First-principles data

We ran PBEsol on HSE06 geometries on an indium atom occupying a hafnium lattice site paired with a niobium atom occupying a hafnium lattice site (In_Hf–Nb_Hf) in monoclinic HfO2 (P2_1/c, no. 14) (charge +1, spin 1/2, about C1 symmetry, nucleus: O with 2 Hf at 2.03 to 2.09 Å and 1 In at 2.09 Å, 2.81 Å from the atom with the most spin) and found that its ¹⁷O isotropic hyperfine coupling constant is -2.94 MHz, its anisotropic part b of the ¹⁷O hyperfine interaction (A∥ = a_iso + 2b) is -7.69 MHz, its e²qQ/h for ¹⁷O is -1.50 MHz and its integrated spin magnetization in the atom's Voronoi volume is 0.048 electrons.